Computed values

| Compound | Symmetry | Case | Functional | Calculated energy band gap [eV] | experimental value |
|---|---|---|---|---|---|
| KRbCd2Ir2Cl12 | C2 | +1% uniaxial strain along [100] | HSE06 hybrid DFT | 3.81 | - |
| Cr4NiGaC2 | P-6m2 | +1.5% uniaxial strain along [11-20], other dimensions held | GGA-PBEsol | 0.00 | - |
| α2-Ti3Al | - | +5.4% shear strain between [1-100] and [0001] | r2SCAN meta-GGA | 0.00 | unstrained Ti3Al (P63/mmc): band gap = 0 eV (metallic, no gap) |
| B6NP5 | Pmm2 | - | revM06 | 2.97 | - |